[DFT (PBE)] ZrNbC (P3m1): average volume per atom = 15.5 Å^3/atom
[HSE06@PBE] MoWSe2Te2 (P-6m2): calculated band gap = 0.98 eV
[r2SCAN meta-GGA] HgAgNaO2 (I4mm), at 7.5 GPa: N(E) within ~0.2 eV of EF = 0.107 states/eV per atom
[DFT (PBEsol)] MnInF4 (P-43m) (remark: not the ground state): N(E) within ~0.2 eV of EF = 0.217 states/eV per atom, electron spin polarization in an energy window around EF = -48.71 %, maximum site-projected spin moment = 3.749 μ_B
[r2SCAN meta-GGA] B1 RbBr: melting point = 854.5 K; vs observed: melting point = 693 °C (face-centred cubic)
[EAM (force field)] FeAuNi2 (Pmma) (remark: without LO-TO splitting): highest Γ-point phonon frequency = 253 1/cm
[DFT (PBE)] Mg15Pr6Fe8C (Fm-3m): heat of formation = 0.27 eV/atom
[r2SCAN meta-GGA] PbSb2O6 (R-3m), at 3 GPa: electron effective mass = 2.81 m_e
[DFT (PBE)] BC8 Si, biaxially strained by -2% in the (001) plane: strain energy = 8.388 meV atom⁻¹, average of the two in-plane principal stresses (tension taken as positive) = -3.707 GPa
[DFT (PBE)] Ca2PI (R-3m), -1.2% strain applied along the [11-20] axis: directional harmonic mean hole mass ⟨1/mh*⟩⁻¹ = 0.707 m_e, strain energy = 0.890 meV atom⁻¹, tension-positive uniaxial stress = -0.758 GPa
[DFT (PBE)] ordered Mg0.5Zn0.5O (P3m1), (0001) plane strained biaxially by +2%, remaining dimensions unchanged: total (electronic + ionic) dielectric constant = 8.6
[rev-vdW-DF2] 2H-MoTe2, (0001) plane strained biaxially by +4.5%, remaining dimensions unchanged: strain energy = 45.12 meV atom⁻¹, average of the two in-plane principal stresses (tension taken as positive) = 5.892 GPa